Crystal  Space group  System  Functional  Remark  Result
Ag2ZnSnTe4  I-4  electrons  r²SCAN + SOC  The undoped crystal's own electrons and holes change the coefficient by 10 μV/K or more up to 10¹⁸ per cm³ at 600 K and up to 10¹⁹ at 900 K, and the second set's often at heavier doping and lower temperature too. Those values hang on the gap, and on giving electrons and holes the same relaxation time. r2SCAN usually makes a gap too narrow. HSE06 gives these bands a gap of 0.69 eV  Seebeck coefficient (1e+18 cm⁻³ doping, 300 K) -183 μV/K; Seebeck coefficient (1e+19 cm⁻³ doping, 300 K) -126 μV/K; Seebeck coefficient (1e+20 cm⁻³ doping, 300 K) -64 μV/K
monoclinic BiTe2  C2/m, no. 12  electrons as charge carriers  r²SCAN + SOC  The undoped crystal's own electrons and holes change the coefficient by 10 μV/K or more up to 10¹⁸ per cm³ at 300 K, up to 10¹⁹ at 600 K and up to 10²⁰ at 900 K, and the second set's often at heavier doping and lower temperature too. Those values, of which some even have their sign reversed, hang on the gap, and on giving electrons and holes the same relaxation time. r2SCAN usually makes a gap too narrow. HSE06 gives these bands a gap of 0.15 eV  Seebeck coefficient (1e+18 cm⁻³ doping, 300 K) -92 μV/K; Seebeck coefficient (1e+19 cm⁻³ doping, 300 K) -121 μV/K; Seebeck coefficient (1e+20 cm⁻³ doping, 300 K) -72 μV/K; Seebeck coefficient (1e+21 cm⁻³ doping, 300 K) -26 μV/K
rhombohedral La2OSeF2  R-3m, no. 166  p-type transport  r²SCAN + SOC  -  Seebeck coefficient (1e+18 cm⁻³ doping, 300 K) 536 μV/K; Seebeck coefficient (1e+19 cm⁻³ doping, 300 K) 339 μV/K; Seebeck coefficient (1e+20 cm⁻³ doping, 300 K) 155 μV/K; Seebeck coefficient (1e+21 cm⁻³ doping, 300 K) 46 μV/K
monoclinic potassium fluoroselenite  P21/m, no. 11  p-type transport  HSE06 + SOC  -  Seebeck coefficient (1e+18 cm⁻³ doping, 300 K) 696 μV/K; Seebeck coefficient (1e+19 cm⁻³ doping, 300 K) 498 μV/K; Seebeck coefficient (1e+20 cm⁻³ doping, 300 K) 301 μV/K; Seebeck coefficient (1e+21 cm⁻³ doping, 300 K) 122 μV/K
C12H10Br4Hg2N4  P-1  electrons  HSE06 + SOC  -  Seebeck coefficient (1e+18 cm⁻³ doping, 300 K) -675 μV/K; Seebeck coefficient (1e+19 cm⁻³ doping, 300 K) -477 μV/K; Seebeck coefficient (1e+20 cm⁻³ doping, 300 K) -281 μV/K; Seebeck coefficient (1e+21 cm⁻³ doping, 300 K) -95 μV/K
TiAsTe  Immm  electrons  r²SCAN + SOC  The undoped crystal's own electrons and holes change the coefficient by 10 μV/K or more up to 10²⁰ per cm³ at 300 K, up to 10²¹ at 600 K and up to 10²¹ at 900 K, and the second set's often at heavier doping and lower temperature too. Those values, of which some even have their sign reversed, hang on the overlap, and on giving electrons and holes the same relaxation time. r2SCAN can close a real gap. HSE06 gives these bands no gap  Seebeck coefficient (1e+18 cm⁻³ doping, 300 K) 11 μV/K; Seebeck coefficient (1e+19 cm⁻³ doping, 300 K) 11 μV/K; Seebeck coefficient (1e+20 cm⁻³ doping, 300 K) 6 μV/K; Seebeck coefficient (1e+21 cm⁻³ doping, 300 K) -43 μV/K
rhombohedral LuHCl  R-3m, no. 166  p-type transport  HSE06 + SOC  -  Seebeck coefficient (1e+18 cm⁻³ doping, 300 K) -21 μV/K; Seebeck coefficient (1e+19 cm⁻³ doping, 300 K) -21 μV/K; Seebeck coefficient (1e+20 cm⁻³ doping, 300 K) -19 μV/K; Seebeck coefficient (1e+21 cm⁻³ doping, 300 K) 6 μV/K
triclinic CaS2O3·6H2O  P-1, no. 2  electrons as charge carriers  r²SCAN + SOC  -  Seebeck coefficient (1e+18 cm⁻³ doping, 300 K) -476 μV/K; Seebeck coefficient (1e+19 cm⁻³ doping, 300 K) -282 μV/K; Seebeck coefficient (1e+20 cm⁻³ doping, 300 K) -121 μV/K; Seebeck coefficient (1e+21 cm⁻³ doping, 300 K) -43 μV/K
rhombohedral K4PbF6  R-3c, no. 167  electrons as charge carriers  HSE06 + SOC  The electrons are so heavy that they may hop rather than move in bands, which the calculation assumes  Seebeck coefficient (1e+18 cm⁻³ doping, 300 K) -788 μV/K; Seebeck coefficient (1e+19 cm⁻³ doping, 300 K) -589 μV/K; Seebeck coefficient (1e+20 cm⁻³ doping, 300 K) -390 μV/K; Seebeck coefficient (1e+21 cm⁻³ doping, 300 K) -188 μV/K
rhombohedral ZnIn2SnO6  R3, no. 146  p-type transport  HSE06 + SOC  -  Seebeck coefficient (1e+18 cm⁻³ doping, 300 K) 810 μV/K; Seebeck coefficient (1e+19 cm⁻³ doping, 300 K) 612 μV/K; Seebeck coefficient (1e+20 cm⁻³ doping, 300 K) 414 μV/K; Seebeck coefficient (1e+21 cm⁻³ doping, 300 K) 219 μV/K
rhombohedral Ba2BiSbO6  R-3, no. 148  electrons as charge carriers  r²SCAN + SOC  -  Seebeck coefficient (1e+18 cm⁻³ doping, 300 K) -475 μV/K; Seebeck coefficient (1e+19 cm⁻³ doping, 300 K) -280 μV/K; Seebeck coefficient (1e+20 cm⁻³ doping, 300 K) -117 μV/K; Seebeck coefficient (1e+21 cm⁻³ doping, 300 K) -41 μV/K
half-Heusler CaAuBi  -  electrons as charge carriers  r²SCAN + SOC  The undoped crystal's own electrons and holes change the coefficient by 10 μV/K or more up to 10²⁰ per cm³ at 300 K, up to 10²⁰ at 600 K and up to 10²¹ at 900 K, and the second set's often at heavier doping and lower temperature too. Those values hang on the overlap, and on giving electrons and holes the same relaxation time. r2SCAN can close a real gap. HSE06 gives these bands no gap  Seebeck coefficient (1e+18 cm⁻³ doping, 300 K) -33 μV/K; Seebeck coefficient (1e+19 cm⁻³ doping, 300 K) -33 μV/K; Seebeck coefficient (1e+20 cm⁻³ doping, 300 K) -30 μV/K; Seebeck coefficient (1e+21 cm⁻³ doping, 300 K) -17 μV/K